First-principles data

dissociation of adsorbed MoO2I into MoOI* and O* on Si-terminated Mo3Si(110) by rev-vdW-DF2 (remark: this method puts whole depositions too far uphill) -> reaction energy for separately adsorbed reactants and products 0.22 eV
OH-terminated a-MoO3 (4.1 OH/nm²) as a model for molybdenum native oxide, inhibitor layer of ethanol (bound by EtOH + OH* → C2H5O* + H2O), grafting density 0.7 molecules/nm², 1.46 nm² simulation cell by r2SCAN+rVV10 (remark: one patch of a glass that a learned potential made) -> top of the occupied states of the slab on the absolute (vacuum) energy scale -8.05 eV, lowest unoccupied eigenvalue of the slab, aligned to the vacuum level -5.77 eV
the reaction CH2CCCHCHCHCO* → CH2CCCHCHCHC* + O* on Rh(211) by harmonic transition-state theory on RPBE//rev-vdW-DF2 -> log10(k_1/s⁻¹), forward step, T = 200 °C 0.1, log10(k_1/s⁻¹), forward step, T = 300 °C 2.3, log10(k_1/s⁻¹), forward step, T = 400 °C 3.8, log10 of the backward rate constant in site⁻¹ s⁻¹ at 300 °C and unit coverages -0.5
bare ruthenium(0001), reaction [C2H3O2]* + Hf(NMe2)4 → NMe2* + [C2H3O2]Hf(NMe2)3* (Hf(NMe2)4 = tetrakis(dimethylamido)hafnium) at a full inhibitor layer of acetic acid (bound by AcOH → C2H3O2* + ½ H2; 7.6 per nm²), less one molecule per cell,, in-plane cell area 1.57 nm², pressure of the gas 10 Pa by transition-state theory on optB88-vdW//r2SCAN+rVV10 (remark: not checked against measurements; a product has no bond to the surface, and might desorb; with estimated vibrations) -> log10 of the net rate per site in s⁻¹ at 150 °C, ignoring competing reactions -23.4, log10 of the net rate per site in s⁻¹ at 250 °C, ignoring competing reactions -20.2, log10 of the net rate per site in s⁻¹ at 350 °C, ignoring competing reactions -18.0
MoSi2 (I4/mmm, No. 139), boron atom occupying a silicon lattice site by r2SCAN + defect scattering theory (remark: not checked against measurements; only the initial slope, as a whole at.% may add far less; may not be converged with the cell's size) -> orientationally averaged specific residual resistivity (dilute limit) 15.7 μΩ cm per at.%, a-axis residual resistivity per atomic percent in the dilute limit 18.4 μΩ cm per at.%, specific residual resistivity along the c axis (dilute limit) 10.2 μΩ cm per at.%
single F-for-O substitution in an amorphous InGaZnO4 model obtained by cooling at 270 K ps⁻¹, averaged over sites by HSE06 (relaxed in HSE06) (remark: a learned potential made the glass; not checked against measurements; some of its traps are shallow in r2SCAN, and may ionise in a larger cell) -> E_CBM - E(+1/-1) -0.56 eV
fluorine substituting for oxygen in amorphous indium gallium zinc oxide (In:Ga:Zn = 10:1:1), O site originally coordinated by Zn (2.03 Å) and three In (2.13, 2.16 and 2.37 Å) by DD-PBE0 (remark: a learned potential made the glass; not checked against measurements; one site in one model) -> E_CBM - E(+1/-1) -0.37 eV
amorphous Ga-Zn-O with Ga:Zn = 1:2, H atom (neighbours Ga at 1.55 Å (which has 3 O); nearest O at 2.77 and 2.81 Å) at an O vacancy holding one H (charge -1; as H on metal; the missing O was bonded to 2 Ga and 2 Zn; nearest metals Ga at 1.8 Å, Zn at 2.6 Å, Zn at 2.8 Å, Zn at 3.3 Å and Zn at 3.4 Å) by r²SCAN (remark: such values missed their lab check, which had only other elements; a learned potential made the glass; metals trap two of the electrons, and in HSE06 such forms are almost never as stable as charge +1; includes a lasting rearrangement of the glass) -> ²H quadrupolar coupling constant (C_Q) 0.080 MHz, η_Q 0.04
bulk InAs (F-43m) in which P substitutes for 6.25% of the As (N_P = 1.1×10²¹ cm⁻³), periodic doping, neutral charge state, lattice vectors held at pristine r2SCAN+rVV10 values, SOC off by LAK on r2SCAN geometries (remark: not checked against measurements) -> change in VBM energy due to doping, with the host atom cores as reference -0.023 eV, remaining spectral weight at the top of the valence band 99 %, P share of the VB edge 3.9 %, CBM shift upon doping, with host-core alignment -0.003 eV, band-unfolding weight of the CBM state 100 %, P contribution to the conduction band minimum 3.0 %
Cl–Mo pair (neutral atoms, isolated), energies in the center-of-mass system, collision at zero impact parameter, lowest state found by scalar-relativistic Hartree-Fock (remark: not checked against measurements) -> closest-approach distance at 1 eV 1.849 Å, closest-approach distance at 3 eV 1.762 Å, closest-approach distance at 10 eV 1.578 Å, closest-approach distance at 30 eV 1.334 Å, closest-approach distance at 100 eV 1.046 Å, closest-approach distance at 300 eV 0.799 Å
Si (Fd-3m, No. 227), (111) cleavage with He occupying interstitial sites on the fracture plane, He areal density 1.95 nm⁻², i.e. 1 per 4 in-plane primitive cells, uncharged cell, interlayer spacing 2.36 Å at the cut by r²SCAN -> max. atomic magnetic moment (rigid opening displacement δ = 1.4 Å) 0.13 μB, max. atomic magnetic moment (rigid opening displacement δ = 2.2 Å) 0.24 μB, max. atomic magnetic moment (rigid cleavage, fully separated) 0.26 μB
gas-phase ion-pair dissociation e⁻ + SbOBr2 → SbOBr⁺ + Br⁻ + e⁻ by CCSD(T)//ωB97X-D3(BJ) (remark: not checked against measurements) -> thermodynamic energy threshold E_thr at 0 K 7.65 eV
TiF4 adsorbed on Si0.5Ge0.5(100)-(2×1), with one H on each dimer atom, coverage 0.82 per nm², intact by r2SCAN+rVV10 (remark: one random arrangement of the alloy) -> shortest interfacial Ti-H bond, adsorbate Ti to substrate H 2.56 Å, largest change in d(Ti–F) from the free to the adsorbed molecule 0.015 Å
dissociation of CHFClI into CHFI and Cl in the gas phase by ωB97M-V//ωB97X-D3(BJ) (remark: not checked against measurements) -> BDE at 0 K 3.45 eV
the gas-phase ion-pair formation e⁻ + SiH3(StBu) → SiH3⁻ + StBu⁺ (rearranged) + e⁻ by B2GP-PLYP-D3(BJ)//ωB97X-D3(BJ) (remark: not checked against measurements) -> thermodynamic energy threshold E_thr at 0 K 8.67 eV
Mn–In pair (neutral atoms, isolated), most stable electronic state found within the spin-unrestricted approach by scalar-relativistic MP2 (remark: less sure, as one determinant describes the pair poorly; unlike r2SCAN's) -> number of spin-up minus spin-down electrons with the atoms 1.4 Å apart 2